Computed values

1. 2×1-reconstructed silicon (100) surface with each dimer capped by one OH and one H, every OH at the same end along the row, reaction O-H* + O-Zr(C5H5)(NMe2)2* → (O)2Zr(C5H5)(NMe2)* + HNMe2 (later ligand exchange; following O-H* + ZrCp(NMe2)3 → O-Zr(C5H5)(NMe2)2* + HNMe2; the grafted Zr is bonded to one O of the surface), cell area 1.18 nm²: HSE06-D3(BJ)//r²SCAN+rVV10 (remark: its k-points omit Γ, so the gap may be too wide) calculated HOMO–LUMO gap of the thin slab before reaction (including surface states) 1.98 eV, highest occupied level of the slab relative to the vacuum level before the reaction -4.70 eV, position of the initial slab's lowest empty electronic state relative to E_vac -2.72 eV, calculated thin-slab band gap including surface states at the transition state 1.92 eV